{"formula": "chlorine impurity at the Σ5 (310)[001] symmetric tilt boundary in fcc iridium", "case": "substituting for Ir, 4.28 solute atoms per nm²", "xc": "r²SCAN", "remark": "the solute changed the boundary's structure", "minimum Cl–Ir separation [angstrom]": 2.52, "chlorine solute charge by Bader partitioning [e]": -0.35, "increase in normal expansion over the pure, solute-free grain boundary [angstrom]": 0.20}